{"compound": "W3MoO12", "space_group": "Pmm2", "system": "+0.8% uniaxial strain along [010]", "method": "PBE", "cell parameter a [angstrom]": 5.327, "unit-cell parameter b [angstrom]": 10.79, "c-axis lattice parameter [angstrom]": 4.010, "ρ [g/cc]": 6.049, "average distance from each atom to its closest neighbor [angstrom]": 1.833, "minimum first-shell distance around O [angstrom]": 1.718}
{"compound": "AgCu₅Sn₂", "space_group": "Pm", "method": "LDA", "cell parameter a [angstrom]": 4.829, "unit-cell parameter b [angstrom]": 4.282, "c-axis lattice parameter [angstrom]": 5.479, "ρ [g/cc]": 9.721, "average distance from each atom to its closest neighbor [angstrom]": 2.598, "lattice parameter β (conventional cell) [deg]": 91.09}
{"compound": "rocksalt ScBi", "method": "PBEsol", "cell parameter a [angstrom]": 5.940, "ρ [g/cc]": 8.046, "average distance from each atom to its closest neighbor [angstrom]": 2.970, "expt.": "a = 5.954 Å (NaCl type, X-ray diffraction)"}
{"compound": "HfZrTiN₃", "space_group": "P3m1", "system": "-3% equibiaxial strain in (0001)", "method": "PBEsol", "cell parameter a [angstrom]": 3.042, "c-axis lattice parameter [angstrom]": 7.837, "ρ [g/cc]": 9.508, "average distance from each atom to its closest neighbor [angstrom]": 2.163, "minimum first-shell distance around Ti [angstrom]": 2.105, "longest Ti bond length in the first coordination shell [angstrom]": 2.144}
{"compound": "PbAl2HfO6", "space_group": "Imm2", "system": "-3% biaxial strain in the (010) plane", "method": "PBE", "cell parameter a [angstrom]": 5.286, "unit-cell parameter b [angstrom]": 7.788, "c-axis lattice parameter [angstrom]": 5.128, "ρ [g/cc]": 8.428, "average distance from each atom to its closest neighbor [angstrom]": 1.956, "minimum first-shell distance around O [angstrom]": 1.884}
{"compound": "Zr₃GeO₈", "space_group": "I-42m", "system": "+0.8% equibiaxial strain in (001)", "method": "PBE", "cell parameter a [angstrom]": 5.082, "c-axis lattice parameter [angstrom]": 10.52, "ρ [g/cc]": 5.800, "average distance from each atom to its closest neighbor [angstrom]": 1.967, "minimum first-shell distance around Zr [angstrom]": 2.066, "longest Zr bond length in the first coordination shell [angstrom]": 2.255, "expt.": "unstrained Zr3GeO8 (I-42m): a = 5.005, c = 10.55 Å (neutron diffraction)"}
{"compound": "CaF₂", "space_group": "P4₂/mnm", "system": "+1.2% equibiaxial strain in (001)", "method": "PBE", "cell parameter a [angstrom]": 5.298, "c-axis lattice parameter [angstrom]": 3.555, "ρ [g/cc]": 2.598, "average distance from each atom to its closest neighbor [angstrom]": 2.294, "minimum first-shell distance around Ca [angstrom]": 2.294, "longest Ca bond length in the first coordination shell [angstrom]": 2.296, "expt.": "unstrained CaF2 (CaF2 type, Fm-3m): density 3.18 g/cm³"}
{"compound": "Mn₃GaN", "space_group": "P4/mmm", "system": "+3% equibiaxial strain in (001)", "method": "PBEsol", "remark": "not the ground state", "cell parameter a [angstrom]": 3.858, "longest Ga bond length in the first coordination shell [angstrom]": 2.728}